Calculated properties

crystal & space group & system & theory & remark & result \\
\hline
intermetallic TiFe$_{4}$Au & F$\bar{4}$3m & tungsten on the titanium site, 1/4 substitution & PBEsol+DMFT & - & largest local d moment surviving at long times in the paramagnet 1.587 μ_B; maximum instantaneous local moment of a d shell 2.275 μ_B \\
LiRuO$_{3}$ (lithium ruthenium oxide) & Pnma & - & PBEsol+DMFT & - & largest local d moment surviving at long times in the paramagnet 0.899 μ_B; maximum instantaneous local moment of a d shell 1.877 μ_B; QP mass enhancement 2.029 \\
intermetallic Sc$_{2}$Co$_{3}$Al & R$\bar{3}$m & neutral aluminum vacancy, supercell of 24 atoms & PBEsol+DMFT & - & largest local d moment surviving at long times in the paramagnet 0.448 μ_B; maximum instantaneous local moment of a d shell 1.488 μ_B \\
HfMo$_{2}$CrN$_{4}$ (hafnium molybdenum chromium nitride) & Pm & neutral hafnium vacancy (site 2 of 2), supercell of 32 atoms & PBEsol+DMFT & - & largest local d moment surviving at long times in the paramagnet 2.786 μ_B; maximum instantaneous local moment of a d shell 3.056 μ_B \\
PdSiS$_{3}$ & C2/m & - & PBEsol+DMFT & - & largest local d moment surviving at long times in the paramagnet 0.004 μ_B; maximum instantaneous local moment of a d shell 0.795 μ_B \\
Pb$_{2}$TiNbO$_{6}$ (lead titanium niobium oxide) & P4/mmm & - & PBEsol+DMFT & - & largest local d moment surviving at long times in the paramagnet 0.168 μ_B; maximum instantaneous local moment of a d shell 1.461 μ_B; QP mass enhancement 1.226 \\
L12 Ni$_{3}$Ge & Pm$\bar{3}$m & antimony on the nickel site, Sb doping level: 8.33% & PBEsol+DMFT & - & largest local d moment surviving at long times in the paramagnet 0.094 μ_B; maximum instantaneous local moment of a d shell 0.999 μ_B \\
intermetallic Ir$_{3}$Rh & - & (111) slab, ca. 9 Å thick, outermost rhodium exchanged for zirconium & PBEsol+DMFT & - & largest local d moment surviving at long times in the paramagnet 0.040 μ_B; maximum instantaneous local moment of a d shell 1.283 μ_B; QP mass enhancement 1.016 \\
CuClI & C2/m & freestanding sheet, 2-layer-thick film & PBEsol+DMFT & - & largest local d moment surviving at long times in the paramagnet 0.025 μ_B; maximum instantaneous local moment of a d shell 0.333 μ_B; QP mass enhancement 1.004 \\
intermetallic TiFe$_{3}$Al$_{2}$ & P4/mmm & (101) surface, d$_{slab}$ = 10.9 Å & PBEsol+DMFT & - & largest local d moment surviving at long times in the paramagnet 1.991 μ_B; maximum instantaneous local moment of a d shell 2.416 μ_B; QP mass enhancement 2.812 \\
intermetallic Ag$_{5}$Pd$_{3}$Al & Imm2 & - & PBEsol+DMFT & - & largest local d moment surviving at long times in the paramagnet 0.012 μ_B; maximum instantaneous local moment of a d shell 0.613 μ_B; QP mass enhancement 1.009 \\
Mn$_{3}$AlTe$_{6}$ (manganese aluminum telluride) & P1 & - & PBEsol+DMFT & - & largest local d moment surviving at long times in the paramagnet 3.517 μ_B; maximum instantaneous local moment of a d shell 3.676 μ_B \\
hcp cobalt & - & - & PBEsol+DMFT & - & largest local d moment surviving at long times in the paramagnet 0.621 μ_B; maximum instantaneous local moment of a d shell 1.577 μ_B; QP mass enhancement 1.972 \\
ilmenite nickel titanium oxide & R$\bar{3}$ & lead on the nickel site, 1/8 substitution & PBEsol+DMFT & not the ground state & largest local d moment surviving at long times in the paramagnet 1.873 μ_B; maximum instantaneous local moment of a d shell 1.911 μ_B \\
Ti$_{4}$CrN$_{5}$ (titanium chromium nitride) & R$\bar{3}$m & neutral chromium vacancy, supercell of 40 atoms & PBEsol+DMFT & - & largest local d moment surviving at long times in the paramagnet 1.737 μ_B; maximum instantaneous local moment of a d shell 2.346 μ_B \\
FeTlK$_2$O$_4$ & #82 & Ti-on-Fe substitution, 1 in every 4 substituted & PBEsol+DMFT & not the ground state & largest local d moment surviving at long times in the paramagnet 4.637 μ_B; maximum instantaneous local moment of a d shell 4.673 μ_B \\